At the DFT (PBEsol) level, an isolated Au adatom at the B-type step (triangular microfacet) on Zr(0001) (remark: the same calculation in r2SCAN+rVV10 missed its lab check on barriers) shows a hopping barrier on the upper terrace of 0.105 eV, a hopping barrier along the step's foot of 0.273 eV, a barrier for descending the step by a hop, from its upper edge of 0.713 eV, a Ehrlich-Schwoebel barrier by a hop (descent saddle less terrace saddle) of 0.695 eV, a barrier for descending the step by exchange, from its upper edge of 0.329 eV and a Ehrlich-Schwoebel barrier by exchange (descent saddle less terrace saddle) of 0.311 eV.